DFT results

Calculations on AuAlBrI3 (P1) with PET-OMat-S+D3(BJ) (machine-learned potential) yield a frequency of the lowest Γ-point optical mode (negative values denote imaginary frequencies) of 24.33 1/cm.
With SevenNet-l3i5 (machine-learned potential), we obtain for hexagonal In3Cu2Y3 (P-62m) a frequency of the lowest Γ-point optical mode (negative values denote imaginary frequencies) of 61.92 1/cm.
Calculations on rhombohedral BeHg3STe3 (R3m) with DFT (r2SCAN) yield a frequency of the lowest Γ-point optical mode (negative values denote imaginary frequencies) of 14.72 1/cm.
Calculations on monoclinic Ta2Al3Y3O14 (C2) with MACE-MPA-0 (machine-learned potential) yield a frequency of the lowest Γ-point optical mode (negative values denote imaginary frequencies) of 66.41 1/cm.
Calculations on LuHfTi2N4 (P2/m) with PET-OMat-S (machine-learned potential) yield a frequency of the lowest Γ-point optical mode (negative values denote imaginary frequencies) of 104.4 1/cm.
With DFT (PBEsol), we obtain for trigonal CoNiK2H6 (P-3m1) a frequency of the lowest Γ-point optical mode (negative values denote imaginary frequencies) of 66.33 1/cm.
Calculations on orthorhombic Ti2N2BrI (Pmm2) with r2SCAN+D3(BJ) yield a frequency of the lowest Γ-point optical mode (negative values denote imaginary frequencies) of 59.78 1/cm.
Calculations on monoclinic AuTi5 (C2/m) with DFT (PBEsol) yield a frequency of the lowest Γ-point optical mode (negative values denote imaginary frequencies) of 22.41 1/cm.
Calculations on trigonal ZnHg5STe5 (P3m1) with Stillinger-Weber (force field) yield a frequency of the lowest Γ-point optical mode (negative values denote imaginary frequencies) of 19.00 1/cm.
With EAM (force field), we obtain for orthorhombic Al4Ni2WTi (Pmm2) (remark: doubtful: it relaxed to a cell whose proportions differ from the given one's by over 8%) a frequency of the lowest Γ-point optical mode (negative values denote imaginary frequencies) of 26.39 1/cm.
Calculations on Al4InGaN2 (P-6m2) with hybrid DFT (HSE06) yield a frequency of the lowest Γ-point optical mode (negative values denote imaginary frequencies) of 28.59 1/cm.
With DFT (PBEsol), we obtain for tetragonal MoCrW2 (P4/mmm) a frequency of the lowest Γ-point optical mode (negative values denote imaginary frequencies) of 125.0 1/cm.
Calculations on cubic IrNbPb2O6 (Fm-3m) with DFT (PBEsol) yield a frequency of the lowest Γ-point optical mode (negative values denote imaginary frequencies) of -134.7 1/cm and a birefringence (n_e − n_o) of 0.000.
With DFT (r2SCAN), we obtain for tetragonal UAsSe (I4/mmm) (remark: doubtful) a frequency of the lowest Γ-point optical mode (negative values denote imaginary frequencies) of 59.86 1/cm.
With PET-OMat-S (machine-learned potential), we obtain for tetragonal V2TiN (P4/nmm) a frequency of the lowest Γ-point optical mode (negative values denote imaginary frequencies) of 112.9 1/cm.
With HSE06+D3(BJ), we obtain for monoclinic C12H9NOS2 (P21/c) (under 1 GPa) a frequency of the lowest Γ-point optical mode (negative values denote imaginary frequencies) of 18.82 1/cm.
Calculations on Cd2Zn3S3Te2 (R3m) with MACE-MPA-0 (machine-learned potential) yield a frequency of the lowest Γ-point optical mode (negative values denote imaginary frequencies) of 26.72 1/cm.
With rigid-ion Morse (force field), we obtain for orthorhombic TiCaSrO4 (Cmcm) a frequency of the lowest Γ-point optical mode (negative values denote imaginary frequencies) of -65.90 1/cm.
With r2SCAN+D3(BJ), we obtain for monoclinic C10H4Br2N4S4 (P21/c) a frequency of the lowest Γ-point optical mode (negative values denote imaginary frequencies) of 30.03 1/cm.
With MACE-MPA-0 (machine-learned potential), we obtain for orthorhombic AuRbS2 (Cmcm) (remark: doubtful: it relaxed to a cell whose proportions differ from the given one's by over 8%) a frequency of the lowest Γ-point optical mode (negative values denote imaginary frequencies) of -31.99 1/cm.
Calculations on ScCu4Cd (F-43m) with hybrid DFT (HSE06) yield a frequency of the lowest Γ-point optical mode (negative values denote imaginary frequencies) of 103.8 1/cm.
With PET-MAD-S 1.6 (machine-learned potential), we obtain for tetragonal Y3O4At (P4/mmm) a frequency of the lowest Γ-point optical mode (negative values denote imaginary frequencies) of 32.62 1/cm.
With SOGGA, we obtain for Hf4Si2CP (P-3m1) a frequency of the lowest Γ-point optical mode (negative values denote imaginary frequencies) of 67.54 1/cm.
Calculations on SrAg2Te2 (P-3m1) with DFT (PBEsol) yield a frequency of the lowest Γ-point optical mode (negative values denote imaginary frequencies) of 31.49 1/cm.